low quartz (silica), zinc incorporated on the silicon sublattice (Zn_Si), charge -1, spin 1/2, about C2 symmetry, nucleus: O with 1 Si at 1.59 Å and 1 Zn at 1.86 Å, with the most spin, mean of 4 alike by DD-PBE0 on HSE06 geometries → isotropic ¹⁷O hyperfine coupling a -20.1 MHz, axial ¹⁷O hyperfine coupling b (A∥ = a + 2b) -34.1 MHz, net spin on the atom (in its Voronoi cell) 0.204 electrons
alpha-alumina, zirconium incorporated on the aluminum sublattice (Zr_Al), charge 0, spin 1/2, about C1 symmetry, nucleus: O with 3 Al at 1.83 to 1.99 Å and 1 Zr at 2.19 Å, 2.19 Å from the atom with the most spin by DD-PBE0 on HSE06 geometries → isotropic ¹⁷O hyperfine coupling a -6.27 MHz, axial ¹⁷O hyperfine coupling b (A∥ = a + 2b) -3.27 MHz, quadrupole coupling eQVzz/h of ¹⁷O 2.74 MHz, net spin on the atom (in its Voronoi cell) 0.038 electrons
monoclinic hafnium oxide (space group P2_1/c, #14), hydrogen-oxygen pair (H_i–O_i), charge 0, spin 1/2, about C1 symmetry, nucleus: O with 1 O at 2.02 Å, 3 Hf at 2.18 to 2.19 Å and 1 H at 2.28 Å, with the most spin by PBEsol on HSE06 geometries (remark: this charge is never the stable one) → isotropic ¹⁷O hyperfine coupling a -28.2 MHz, axial ¹⁷O hyperfine coupling b (A∥ = a + 2b) -93.6 MHz, quadrupole coupling eQVzz/h of ¹⁷O -7.84 MHz, net spin on the atom (in its Voronoi cell) 0.576 electrons